4H-SiC(0001), with one OH on each top Si atom, reaction O-H* + MoO2Cl2 → O-MoO2Cl* + HCl (first ligand exchange), 0.98 nm² cell | transition-state theory on r2SCAN+rVV10 (remark: this method missed its lab check on barriers; a higher saddle may lie on the way; on the hexagonally stacked one of this polytype's two terraces) | common logarithm of the barrier-crossing frequency per free site, in s⁻¹, from the gas at 1 Torr and 100 °C -4.0 | common logarithm of the barrier-crossing frequency per free site, in s⁻¹, from the gas at 1 Torr and 200 °C -3.4 | common logarithm of the barrier-crossing frequency per free site, in s⁻¹, from the gas at 1 Torr and 300 °C -3.0 | common logarithm of the barrier-crossing frequency per free site, in s⁻¹, from the gas at 1 Torr and 400 °C -2.6 | log10 k_ads→TS (k in s⁻¹) at 100 °C 2.4 | log10 k_ads→TS (k in s⁻¹) at 200 °C 4.1
α-cristobalite SiO2(101) surface with 4.9 single silanols/nm², etch step (*O)3Si(CH3) + HF(g) → (*O)2SiF(CH3) + *OH (HF breaking the Si-O back bond), 1.63 nm² cell | transition-state theory on RPBE//r2SCAN+rVV10 (remark: r2SCAN+rVV10 missed its lab check on barriers) | log10 of the elementary-step rate per free surface site in s⁻¹ from the gas at p = 1 Torr and T = 25 °C -20.6 | log10 of the elementary-step rate per free surface site in s⁻¹ from the gas at p = 1 Torr and T = 250 °C -10.8 | log10 of the elementary-step rate per free surface site in s⁻¹ from the gas at p = 1 Torr and T = 600 °C -5.5 | log10 of the elementary-step rate constant in s⁻¹ from the adsorbed state at T = 25 °C -15.1 | log10 of the elementary-step rate constant in s⁻¹ from the adsorbed state at T = 250 °C -3.4 | log10 of the elementary-step rate constant in s⁻¹ from the adsorbed state at T = 600 °C 2.9
2H-AlN, Si–O defect pair (Si(Al)–O(N)), in its lowest form at each charge | DFT (r2SCAN) (remark: the pair may not be bound; not checked against measurements) | lowest principal value of the elastic dipole tensor for q = +2, EF = E_VBM (positive = expansive) -10.2 eV | middle eigenvalue of the elastic dipole tensor, charge state +2, EF at the valence band maximum (positive for lattice expansion) -10.2 eV | largest principal value of the elastic dipole tensor in charge state +2 with the Fermi level at the VBM (positive for lattice expansion) 8.2 eV
polar Pca2₁ HfO2 containing Sr on 3.12% of cation sites together with compensating O-site vacancies on 1.56% of O sites, (111) film at -1% biaxial strain, one quasi-random Hf31SrO63 cell, lowest unconstrained path found for polarization reversal in 32 formula units | r2SCAN+rVV10 (remark: not checked against measurements) | transition-state energy for polarization switching, relative to the initial polar state 38.9 meV per formula unit
Si2Cl6 on fluorinated wurtzite ZnO(10-10) with 11.9 F/nm², coverage 0.75 per nm², intact | RPBE-D3//r2SCAN+rVV10 (remark: not checked against measurements; the surface is metastable, as it has a lower form; at best metastable, as a reacted form is lower in r2SCAN+rVV10) | Ead (negative values indicate attraction to the surface) -0.49 eV
isolated system of one neutral argon atom and one neutral osmium atom, lowest electronic state found, relative to the separate atoms | scalar-relativistic CCSD(T) (remark: not checked against measurements) | V(r = 0.5 Å) 1852.7 eV | V(r = 0.6 Å) 1027.1 eV | V(r = 0.7 Å) 606.2 eV | V(r = 0.8 Å) 366.2 eV | V(r = 0.9 Å) 224.7 eV
gaseous S(OMe)2, name: dimethoxosulfur | binary-encounter-Bethe (BEB) theory on Hartree-Fock orbitals with an ωB97M-V threshold (remark: not checked against measurements) | total electron-impact ionization cross section at 10 eV 0.235 Å² | total electron-impact ionization cross section at 12 eV 0.609 Å² | total electron-impact ionization cross section at 15 eV 1.44 Å² | total electron-impact ionization cross section at 20 eV 3.52 Å² | total electron-impact ionization cross section at 30 eV 7.17 Å² | total electron-impact ionization cross section at 50 eV 10.5 Å²
the reaction acac* + HI* → Hacac* + I* on Ni(111), Hacac: acetylacetone (enol), acac: acetylacetonate | rev-vdW-DF2 (remark: this method missed its lab check) | activation energy relative to the separately adsorbed reactants 0.09 eV
dissociation of adsorbed SiHCl2 into adsorbed SiHCl and an adsorbed Cl atom on Ni-terminated δ-Ni2Si(100) (axes b < a < c) | harmonic transition-state theory on r2SCAN+rVV10//rev-vdW-DF2 (remark: the same calculation in rev-vdW-DF2 missed its lab check on barriers) | lg(k_fwd/s⁻¹) at 200 °C 10.1 | lg(k_fwd/s⁻¹) at 300 °C 10.5 | lg(k_fwd/s⁻¹) at 400 °C 10.9 | common logarithm of the rate constant of the back reaction in s⁻¹ per site, at 300 °C and unit coverages 9.9
polar o-phase of Hf0.5Zr0.5O2 (Pca2₁), (001) film at -1% biaxial strain, one quasi-random Hf16Zr16O64 cell, uniform polarization reversal with the polar and spacer layers swapping roles | DFT (LDA) (remark: the same calculation in r2SCAN+rVV10 missed its lab check; real films switch at far lower fields) | intrinsic Ec from the steepest slope of the path (forward) 14.9 MV/cm | backward intrinsic coercive field (maximum-slope estimate from the switching path) 14.8 MV/cm
GeP3 (R-3m), r2SCAN structure | DFT (r2SCAN) | (ρ₀λ)_a, constant mean free path 26.2 ×10⁻¹⁶ Ω m² | ρ₀λ product along c (constant mean free path approximation) 16.5 ×10⁻¹⁶ Ω m² | ρ0λ from the directionally averaged conductivity in the constant-mean-free-path approximation 21.9 ×10⁻¹⁶ Ω m²
ruthenium interstitial in amorphous Ta3N5, Fermi level at mid-gap | r2SCAN+rVV10 on r2SCAN geometries (remark: not checked against measurements; a learned potential made the glass) | thermodynamically stable charge state 2 e
LiCu2Si (Fm-3m), r2SCAN structure | PBEsol + Boltzmann transport with a constant mean free path (remark: the same calculation in r2SCAN missed its lab check) | 1/(e·abs(mean RH)) at 295 K 3.93 ×10²² cm⁻³ | Hall mobility at 295 K divided by the mean free path in nm 1.75 cm²/(V s)
amorphous phase of Si4O5N2, reaction Si-O + HF → Si-F + H-O of one molecule with one Si-O bond, at one 1.64 Å bond picked for a low transition state, with the attacked Si bonded to 3 O and 1 N, and the leaving O to 2 Si at an angle of 125° to the bond | r2SCAN+rVV10 (remark: not checked against measurements; a learned potential made the glass) | pre-reaction complex (PRC) formation energy from the free gas molecule and the empty glass host -0.34 eV
Al4Ba3Pt4 (Cmcm), r2SCAN structure, axes b < a < c | LAK + Boltzmann transport with a constant mean free path (remark: the same calculation in r2SCAN missed its lab check) | weak-field ordinary Hall coefficient at 295 K with the magnetic field along the a axis -4.55 ×10⁻¹⁰ m³/C | ordinary Hall effect (OHE) coefficient in a weak b-axis magnetic field at 295 K (negative for electrons) -7.40 ×10⁻¹⁰ m³/C | ordinary weak-field Hall coefficient at 295 K with the field along the c axis (negative for electron-like carriers) 2.65 ×10⁻¹⁰ m³/C | 295 K ordinary Hall coeff. (low field, avg. over directions, − for electrons, + for holes) -3.10 ×10⁻¹⁰ m³/C
inward transport of atomic fluorine at the TaSi2 (10-12) facet terminated by silicon, 1.0 F atoms/nm², from its most stable site up to 2.15 Å deep to that 2.15 to 4.3 Å deep | BEEF-vdW + harmonic transition-state theory on rescaled rev-vdW-DF2 geometries and vibrations (remark: not checked against measurements; a host atom moved far off its site; the saddle leads to a state with a displaced host atom) | log₁₀ rate constant (s⁻¹) at 200 °C -0.4 | log₁₀ rate constant (s⁻¹) at 300 °C 1.9 | log₁₀ rate constant (s⁻¹) at 400 °C 3.5